At the r²SCAN+rVV10, with faces that a learned potential relaxed and DFT didn't level, X1-Lu2SiO5 shows a 5 nm particle formation energy from slabs optimized with a machine learning potential rather than DFT of -3.545 eV atom⁻¹.